[DFT-LDA] Mg5Ag6Al (C2/m), Sn_Mg defect (site 3 of 3), substitution level 1/10 (remark: doubtful: it includes the strain energy of another functional's geometry): substitution energy = 0.69 eV
[DFT (r2SCAN)] WNi7 (P-6m2), Pd_Ni defect (site 3 of 3), substitution level 1/21 (remark: doubtful: a missing or small moment may come from starting with too little spin, or none): substitution energy = 0.24 eV
[r2SCAN+rVV10] LaCu2Sb2Se2O4 (Fmmm), Cd_Cu defect, substitution level 1/6: substitution energy = -0.33 eV
[DFT (PBEsol)] Ni2GaO4 (I41/amd), Zn substituting for Ga, 1 in 4: substitution energy = 1.00 eV
[r2SCAN-L] Li2MgIr (P-43m), Ca_Mg defect (next to 4 Ir, 4 Li and 6 Mg), substitution level 1/8 (remark: doubtful: it includes the strain energy of another functional's geometry): substitution energy = 0.49 eV
[PET-OMat-S (machine-learned potential)] Sr2Ag5Al3 (C222), Li_Ag defect (site 4 of 4), substitution level 1/15: substitution energy = 0.07 eV
[hybrid DFT (HSE06)] D019 MoIr3, Be_Ir defect, substitution level 1/18: substitution energy = 0.50 eV
[DFT (r2SCAN)] Ta3Ti2VC6 (P-1), Sn_Ta defect (site 2 of 2), substitution level 1/6: substitution energy = 6.34 eV